* amorphous InGaZnO4 (cooled at 270 K/ps), In atom (bonded to 6 O; 3.32 Å from the defect) at an O vacancy (charge +2; the missing O was bonded to 1 In and 2 Zn; nearest metals Zn at 1.9 Å, Zn at 2.3 Å, In at 2.4 Å, Zn at 3.3 Å and In at 3.3 Å): DFT (r2SCAN) (remark: such values missed their lab check, which had only other elements; a learned potential made the glass) ¹¹⁵In quadrupole coupling C_Q (eQV_zz/h) 163 MHz, quadrupolar asymmetry parameter η$_{Q}$ 0.76